Computed values

formula	symmetry	functional	result	observed
Bi3 Hg1 Mg2 Rb3	#67	r2SCAN+rVV10	ρ 5.62 g/cm^3; energy relative to competing phases 38 meV atom⁻¹; cohesive energy per atom 2.11 eV/atom	-
β-Mg3Sb2	-	r2SCAN+rVV10	ρ 3.60 g/cm^3; energy relative to competing phases -99 meV atom⁻¹; cohesive energy per atom 2.70 eV/atom	Mg3Sb2 (P-3m1): density 3.99 g/cm³
Cd1 Mg2 Sb2	#8	r2SCAN+rVV10	ρ 4.63 g/cm^3; cohesive energy per atom 2.41 eV/atom	-
NiOsO4	P2/c	r²SCAN	ρ 8.50 g/cm^3; energy relative to competing phases 10 meV atom⁻¹; cohesive energy per atom 5.18 eV/atom; DOS at the Fermi level 0.05 per eV per atom	-